Simulation summary

According to r2SCAN+rVV10, C25H25BrO5 (space group P1) has a compression modulus of 10 GPa.
According to r2SCAN+rVV10, C<sub>8</sub>H<sub>12</sub>N<sub>2</sub>O<sub>3</sub> (space group P-1) has a compression modulus of 14 GPa.
At the r2SCAN level, Sr2Ir2Al3 (space group C2/m) shows a compression modulus of 78 GPa.
At the r2SCAN+rVV10 level, cubic CsCaBr<sub>3</sub> shows a compression modulus of 24 GPa.